Q: What does r2SCAN+rVV10 give for TlInS2-III (P63/mmc)?
A: The cohesive energy of the solid is 3.33 eV/atom.

Task: estimate the DFT (r2SCAN) result for V₂Cr₂C₃ (Cmcm).
Answer: cohesive energy of the solid 5.85 eV/atom and DOS at EF 0.511 per eV per atom